{"formula": "bare C54-TiSi2(001)", "case": "reaction HfCp(OMe)3 → Hf(OMe)3* + C5H5* (HfCp(OMe)3 = (cyclopentadienyl)trimethoxohafnium), 1.57 nm² cell", "xc": "r2SCAN+rVV10", "remark": "the saddle may be that of another motion; the slab has a lower form", "Hf-C distance at the transition state (a bond that the reaction breaks, shortest of 5) [Å]": 2.66, "Hf-C distance at the transition state (a bond that the reaction breaks, longest of 5) [Å]": 4.66, "lower bound on the transition state's imaginary frequency [cm-1]": 99}